First-principles data

With DFT (r2SCAN), we obtain for MgInF$_{6}$ (space group Fm$\bar{3}$m, No. 225) an interband part of Im ε(ω) at a photon energy of 3 eV of 0.01 and an interband part of Im ε(ω) at a photon energy of 5 eV of 0.00.

With DFT (r2SCAN), we obtain for SmRu$_{2}$CP (space group Cmcm, No. 63) a P-site V$_{zz}$ of 0.32 ×10²¹ V/m² and an EFG asymmetry parameter η at the P site of 0.58.

With DFT (r2SCAN), we obtain for SrTl$_{3}$ (space group Pm$\bar{3}$m, No. 221) an atomic volume of 30.3 Å3/atom.

Calculations on La2IrAgGa (space group P21/m) with DFT (r2SCAN) yield a 4d orbital population per Ag atom (occupied states) of 9.7, a normalized first moment of the occupied Ag 4d projected density of states about E$_{F}$ of -5.17 eV, a 4s orbital population per Ga atom (occupied states) of 1.3, a normalized first moment of the occupied Ga 4s projected density of states about E$_{F}$ of -6.41 eV, a 4p orbital population per Ga atom (occupied states) of 2.2 and a normalized first moment of the occupied Ga 4p projected density of states about E$_{F}$ of -2.54 eV.

Calculations on MnAu$_{3}$Te$_{4}$ (space group P$\bar{4}$3m, No. 215) with r2SCAN + spin-orbit coupling yield an orbital moment μ$_{L}$ of Mn for spins parallel to the a axis of 0.007 μB and an orbital moment μ$_{L}$ of Te for spins parallel to the a axis of 0.005 μB.

With DFT (r2SCAN), we obtain for Sr$_{3}$ScSn$_{2}$O$_{9}$ (space group P$\bar{3}$m1, No. 164) a magnetic transition temperature from mean-field theory (MFT) of 95 K, an asymptotic Curie temperature of 95 K and a bandwidth of the spin-wave dispersion of 650 meV.

With r2SCAN shifted to the HSE06 gap, we obtain for Cs4NaNp3O12 (space group Immm) an optical absorption edge at 1 μm⁻¹ (direct transitions only) of 4.16 eV, a theoretical absorption threshold measured from the band-gap energy of 1.38 eV, an optical absorption edge at 10 μm⁻¹ (direct transitions only) of 4.52 eV, an optical absorption coefficient for vertical transitions at a wavelength of 589 nm of 0.00 per μm and an ideal PCE at 0.5 μm absorber thickness (direct transitions only) of 0.3 %.

With DFT (r2SCAN), we obtain for TiTaAl$_{6}$ (space group P4/mmm, No. 123) a formation energy of -0.40 eV/atom.

With DFT (r2SCAN), we obtain for Zr$_{5}$Ga$_{2}$Se$_{2}$ (space group Cmce, No. 64) a Ga-site V$_{zz}$ of 3.34 ×10²¹ V/m², an EFG asymmetry parameter η at the Ga site of 0.14, an absolute value of eQV_zz/h at the gallium nucleus of 13.8 MHz, a highest zero-field quadrupole resonance frequency of the Ga nuclei of 6.92 MHz, a Se-site V$_{zz}$ of 1.86 ×10²¹ V/m² and an EFG asymmetry parameter η at the Se site of 0.71.

With r2SCAN+U, we obtain for MnGaRhO6 (space group P42nm) a Mn 3d partial density of states at the Fermi level per eV per Mn atom of 0.004, a Ga 4s partial density of states at the Fermi level per eV per Ga atom of 0.00, a Ga 4p partial density of states at the Fermi level per eV per Ga atom of 0.002, a Rh 4d partial density of states at the Fermi level per eV per Rh atom of 0.063 and an O 2p partial density of states at the Fermi level per eV per O atom of 0.025.

Calculations on La$_{3}$Ni$_{2}$In$_{3}$ (space group C2/m, No. 12) with DFT (r2SCAN) yield an atomic volume of 25.0 Å3/atom.

Calculations on CsK$_{2}$At$_{3}$ (space group P$\bar{3}$m1, No. 164) with r2SCAN+rVV10 yield a density-of-states mass of conduction electrons of 0.28 m₀, a N$_{C}$ (300 K) of 3.8e+18 cm⁻³, an energy distance from the lowest conduction band to the next of 1.24 eV, a hole effective mass of 2.4 m₀, a hole DOS effective mass of 3.0 m₀ and a hole effective density of states (Nv) at 300 K of 1.3e+20 cm⁻³.

Calculations on Ba$_{3}$Mg$_{2}$Au$_{4}$In$_{2}$ (space group P$\bar{3}$m1, No. 164) with DFT (r2SCAN) yield a mean Ba Bader volume of 28.9 Å3, a mean Mg Bader volume of 10.5 Å3, a mean Au Bader volume of 41.4 Å3 and a mean In Bader volume of 29.0 Å3.

Calculations on antimony tetroxide (SbO$_{2}$) (space group Pnna, No. 52) with r2SCAN + spin-orbit coupling yield a valence-band spin splitting Δ$_{v}$ of 0.00 meV, a coefficient α of the SOC-induced valence-band spin splitting of 0.00 eV Å, a spin splitting Δ$_{CB}$ of 0.00 meV and a conduction-band spin-splitting coefficient α of 0.00 eV Å.

With DFT (r2SCAN), we obtain for RhPd$_{5}$Au$_{6}$ (space group Immm, No. 71) a theoretical E$_{gap}$ with SO coupling of 0.00 eV.

With DFT (r2SCAN), we obtain for strontium thioaluminate (SrAl$_{2}$S$_{4}$) (space group Cccm, No. 66) a bulk modulus B$_{0}$ of 40 GPa.